First-principles data

When a (110)-oriented surface of CaLaCuGa [F4̄3m] (12.8 Å thick layer) is calculated with r²SCAN+SOC, the mean density of states in a window of roughly ±0.2 eV centred on E_F is 0.686 states/eV per atom.
When Sc4Zr5 [I4/mmm] is calculated with r²SCAN+D3(BJ)+SOC, the mean density of states in a window of roughly ±0.2 eV centred on E_F is 1.301 states/eV per atom.
When a (112̄0)-oriented surface of AlB2-type USi₂ (4.0 Å thick layer) is calculated with HSE06 (remark: doubtful: the cells may be in different spin or electronic states, so their differences needn't come from the stated change), the mean density of states in a window of roughly ±0.2 eV centred on E_F is 0.178 states/eV per atom, the spin polarization near E_F is 43.52 % and the largest atomic spin magnetic moment is 1.887 Bohr magnetons.
When a (100)-oriented surface of Au₈ZnAl₂ [P1̄] (9.0 Å thick layer) is calculated with PBEsol (remark: doubtful: the cells may differ in a second way, such as a distortion that only some of them made, so their differences needn't come from the stated change), the mean density of states in a window of roughly ±0.2 eV centred on E_F is 0.338 states/eV per atom.